First-principles data

[GGA-PBE] Ba2Ru (P-3m1, No. 164): density = 5.00 g/cm³, energy above competing phases = 535 meV/atom, cohesive energy = 2.97 eV/atom, states at Fermi level = 1.68 per eV per atom
[r²SCAN] WN2 (P-6m2): density = 12.32 g/cm³, cohesive energy = 6.21 eV/atom; vs experimental value: WN2 (phase not stated): density = 7.7 g/cm³ (298 K)